Simulation summary

hybrid DFT (HSE06) run on plutonium(III) oxysulfide (Pu2O2S) in P-3m1, no. 164, +2.4% uniaxial strain along [0001], other dimensions held finished: computed band gap = 0.82 eV
DFT (r2SCAN) run on Cd2Zn2SSe3 in R3m finished: formation energy = -0.77 eV per atom
hybrid DFT (HSE06) run on VCuTe2 in P21/m, no. 11, spins up-up-down-down finished: net magnetic moment = 0.00 μB per atom
DFT (r2SCAN) run on TiVCSi in P-3m1, no. 164, -2.4% uniaxial strain along [0001] finished: density of states within about 0.2 eV of the Fermi level = 0.433 states/eV per atom, energy relative to the unstrained cell = 6.319 meV/atom, uniaxial stress, positive in tension = -7.155 GPa
HSE06+D3 run on C2H8NO2P in P21/c, no. 14 finished: volume = 8.3 Å³ per atom
HSEsol run on C18H12N2S2 in P-1, no. 2, at 2 GPa finished: computed smallest direct gap = 1.075 eV
hybrid DFT (HSE06) run on CaC2-III in C2/m finished: mean electron effective mass = 0.49 electron masses
DFT (r2SCAN) run on cobalt antimony sulfide (CoSbS) in P21/c, no. 14 finished: density = 6.938 g/cm³, mean distance to the nearest neighbour = 2.351 Å, lattice constant a = 6.027 Å, lattice constant b = 5.814 Å, lattice constant c = 6.036 Å, β of the conventional cell = 105.7 ° [experimental value: CoSbS (paracostibite, Pbca): density = 6.97 g/cm³ (calculated from X-ray cell)]
DFT (PBEsol) run on Ta3Nb2Rh in P4/mmm, no. 123 finished: volume = 16.9 Å³ per atom
DFT (r2SCAN) run on MnPt7 in I4/mmm, no. 139 finished: density of states within about 0.2 eV of the Fermi level = 0.948 states/eV per atom, spin polarisation near the Fermi level = 18.06 %, largest spin moment on one atom = 4.014 μB
DFT (r2SCAN) run on SrMoS4 in I41/amd finished: mean electron effective mass = 0.59 electron masses
mBEEF run on VIr4Si5 in P3m1, no. 156 (remark: doubtful: it includes the strain energy of another functional's geometry) finished: formation energy = -0.47 eV per atom
DFT (r2SCAN) run on ordered Mg0.5Cd0.5 in P4/mmm, no. 123 finished: computed band gap = 0.00 eV
DFT (PBEsol) run on Fe2NiPdTe8 in C2/m, no. 12 finished: computed band gap = 0.00 eV
r2SCAN+rVV10 run on Si2C3 in R3m, no. 160, at 4 GPa finished: mean distance to the nearest neighbour = 1.720 Å, shortest distance from C to its first shell of neighbours = 1.537 Å, longest distance from C to its first shell of neighbours = 1.884 Å
DFT (r2SCAN) run on Pb6Zn4Se4TeS5 in Pm, no. 6 finished: formation energy = -0.67 eV per atom